Computed values

Within r²SCAN+rVV10//rev-vdW-DF2, the reaction Cu(hfac)* → Cu(CF3C(O)CC(CF3)O)* + H* on Al/Cu-terminated θ-CuAl2(101) (hfac: hexafluoroacetylacetonate) (remark: this method puts whole depositions too far uphill) is found to have a reaction energy with each species adsorbed separately of 0.45 eV. Within r²SCAN on HSE06 geometries, a nitrogen–hydrogen defect pair (N_O–H_i) in cubic Y2O3 (charge -1, spin 1/2, about C1 symmetry, nucleus: Y with 6 O at 2.24 to 2.39 Å, 3.75 Å from the atom with the most spin) (remark: this charge is never the stable one) is found to have a spin density integrated over the atom's Voronoi cell of 0.143 electrons. Within ωB97X-D3(BJ), gaseous Ni(CH3N(CH3)NH)Cp is found to have a molecular dipole moment of 3.88 D. Within RPBE//rev-vdW-DF2, MoO2(acac)2 adsorbed on Mo(110) precovered with 9.1 O per nm² (1.75 nm² cell, acac: acetylacetonate) (remark: the same calculation in rev-vdW-DF2 missed its lab check on clean surfaces) is found to have a binding energy to the surface (negative if bound) of -1.32 eV. ZnO (P63mc) with Tl on 6.25% of the Zn sites (2.6×10²¹ cm⁻³) (periodic array of neutral dopants, at the undoped r2SCAN lattice, no spin-orbit coupling) was studied in LAK on r²SCAN geometries (remark: not checked against measurements), where its mean energy of the Tl s level in the conduction band (above the valence band edge) equals 1.94 eV, its bottom of the Tl s level in the conduction band (above the valence band edge) equals 1.25 eV, its top of the Tl s level in the conduction band (above the valence band edge) equals 2.21 eV, its filling of the Tl s level in the conduction band equals 38 % and its share on Tl of the Tl s level in the conduction band equals 33 %. Within transition-state theory on RPBE//r²SCAN+rVV10, the etch step (*C)3Si• + CF4(g) → (*C)3SiF + CF3(g) (the dangling bond taking F from CF4) on 4H-SiC(0001):H (1 H per top Si) (0.98 nm² cell) (remark: r2SCAN+rVV10 missed its lab check on barriers; on the hexagonally stacked one of this polytype's two terraces; semilocal DFT tends to lower or remove radicals' barriers) is found to have a decadic logarithm of the barrier-crossing frequency per vacant site in s⁻¹ from the gas at 1 Torr and 25 °C of -15.3, a decadic logarithm of the barrier-crossing frequency per vacant site in s⁻¹ from the gas at 1 Torr and 250 °C of -7.3 and a decadic logarithm of the barrier-crossing frequency per vacant site in s⁻¹ from the gas at 1 Torr and 600 °C of -2.8. An O atom (bonded to 1 In and 3 Zn; 3.08 Å from the defect) at an O vacancy (charge +2; the missing O was bonded to 1 In and 3 Zn; nearest metals Zn at 2.4 Å, In at 2.4 Å, Zn at 2.5 Å, Zn at 2.7 Å and Zn at 2.9 Å) in amorphous In-Zn oxide (In:Zn = 1:3) was studied in LAK on r²SCAN geometries (remark: such values missed their lab check; a learned potential made the glass), where its electric quadrupole coupling constant C_Q of the O-17 nucleus equals 2.13 MHz. Within PBEsol ΔSCF on r²SCAN geometries, an O atom (bonded to 3 Al at 1.74 to 1.93 Å; 2.8 Å from the defect's centre; 3.1 Å into the amorphous Al2O3 from the electrode's outer plane) at H on O's site (1.0 Å outside the electrode's outer plane) in a stack of amorphous Al2O3 between Mo(110) electrodes with 6.2 more O per nm² (remark: atoms' shifts narrowly missed their lab check; one small model of the interface; the stack has a lower, rebuilt form) is found to have an EB(O 1s, with defect) − EB(O 1s, same atom without defect) of 0.02 eV, an initial-state O 1s binding energy shift relative to the same atom in the defect-free structure of 0.29 eV and a screening part of the defect-induced O 1s core-level shift (same atom, with vs. without the defect) of -0.27 eV. The band of the skeletal bend at N bonded to two C and Hf (mixed with the skeletal bend at Hf bonded to N and six O; the lower in wavenumber of 2 such; one mode per cell) at the reacting site after the step SiMe2(NMe2)2 → SiMe2(NMe2)* + NMe2* on clean monoclinic HfO2(-111) surface (1.3 nm² cell) was studied in r²SCAN+rVV10 (remark: the product may have lower forms; less sure, as it couples to atoms that were held), where its contribution of the assigned motion to the band equals 36 %. adsorbed Si3H8 reacting with adsorbed Cl to give adsorbed SiH3SiH2SiH2 plus adsorbed HCl on the Si-terminated (10-12) surface of NbSi2 precovered with 9.1 Cl per nm² (1.53 nm² cell) was studied in harmonic transition-state theory on rev-vdW-DF2 (remark: this method missed its lab check on clean surfaces' barriers; the surface itself rearranges; the layer rearranges into a lower form than its reference; the layer rearranges into a higher form than its reference, and a lower one may exist; the layer has a lower arrangement that the search missed; the barrier may be too high, as the path starts above the reactants' lowest state; the search may have missed a lower arrangement of the layer; may include a further rebuilding of the surface), where its lg(k_rev/s⁻¹) at 300 °C, site-normalised, unit coverages equals -6.0. Within r²SCAN+rVV10 with HSE06 band edges, beryllium replacing lead (Be_Pb) in rock-salt PbS (with the pure elements as reservoirs) (remark: not checked against measurements) is found to have a formation energy for EF in the middle of the band gap of 0.14 eV and a preferred defect charge q with the electron chemical potential at mid-gap of 0.00 e. a wurtzite AlN(0001) thin film sandwiched between RuAl(110) electrodes under short-circuit conditions (8 cation planes thick, CsCl-type RuAl strained to fit the film, abrupt single-domain model, polarized from bottom to top, with one N moved from the film's outermost layer into the electrode at the bottom interface, one per 83 Å², neutral cell) was studied in PBEsol on r²SCAN+rVV10 geometries (remark: not checked against measurements; the electrode is strained by up to 6.2%), where its energy change on moving that nitrogen atom into the electrode equals 1.91 eV.